Crystal, Space group, System, Theory, Valence band maximum below the vacuum level [eV]
wurtzite MgTe, P63mc, "(11-20) surface, ending in MgTe over MgTe, from the bulk band edges", r²SCAN+rVV10, 6.2
MgZn7O8, Cm, "(001) surface, ending in Zn2O2 over Zn2O2 and MgZnO2, from the bulk band edges", HSE06, 7.1
Hg2Cd3SeS4, I-4m2, "(1110) surface, ending in Hg2Cd3SeS4 over Hg2Cd3SeS4, from the bulk band edges", HSE06, 6.1
Sr4Sn3O10, "I4/mmm, No. 139", "(102) facet, SnO2-terminated, with SrO, SrO, SnO2 and SrO beneath, from the bulk band edges", r2SCAN, 5.3